Computed values

Al5InN4P2 (Cm), Ge(Al) (site 3 of 5), 1 of 15 replaced
functional: hybrid DFT (HSE06)
density of states within about 0.4 eV of the Fermi level: 0.037 states/eV per atom

Zn2InSb2 (P-3m1)
functional: DFT (r2SCAN)
lattice constant a: 4.363 Å
lattice constant c: 7.587 Å
density: 6.492 g/cm³
mean distance to the nearest neighbour: 2.814 Å
shortest distance between two atoms: 2.730 Å

MnFrBr3(10-10) surface (P63/mmc), 13.2 Å slab
functional: hybrid DFT (HSE06)
remark: not the ground state
surface energy: 0.08 J/m²

hcp iron (P63/mmc), Mo(Fe), 1 of 36 replaced
functional: r2SCAN+rVV10
remark: doubtful
density of states within about 0.4 eV of the Fermi level: 0.980 states/eV per atom
spin polarisation near the Fermi level: -64.86 %
net spin moment of the cell: 93.96 μB
largest spin moment on one atom: 2.879 μB

Cu3NiPt2(110) surface (C2/m), 10.1 Å slab
functional: DFT-LDA
density of states within about 0.2 eV of the Fermi level: 0.859 states/eV per atom

AgSnMnTe3, (001) film, about 9 Å thick (on the ordered crystal's own axes), with S for the outermost Te
functional: PBEsol+DMFT
computed band gap: 0.00 eV

beta-cristobalite SiO2 (I-42d), Ir substituting for Si, 1 in 16
functional: DFT (PBEsol)
computed widest gap near the Fermi level: 2.260 eV
computed gap between filled and empty levels: 0.970 eV
measured: undoped SiO2 (amorphous, fused silica): band gap 9.0 eV (298 K)

VZnO3(001) surface (P-1), 10.0 Å slab
functional: vdW-DF-C09
ionization energy: 4.40 eV

Bi4Rh(110) surface (P4/nbm), 19.9 Å slab
functional: DFT-LDA
remark: doubtful: it includes the strain energy of another functional's geometry
surface energy: 0.77 J/m²

AuLiP2 (Cc), Cu(Au), 1 of 10 replaced
functional: DFT (r2SCAN)
computed widest gap near the Fermi level: 0.432 eV
computed gap between filled and empty levels: 0.432 eV

BaMoW2Se3 (P21/m)
functional: TPSS
remark: doubtful: it includes the strain energy of another functional's geometry
formation energy: -0.72 eV per atom

La2ZnN2 (I4/mmm), O substituting for N, 1 in 10
functional: hybrid DFT (HSE06)
remark: doubtful: the cells may differ in a second way, such as a distortion that only some of them made, so their differences needn't come from the stated change
density of states within about 0.4 eV of the Fermi level: 0.209 states/eV per atom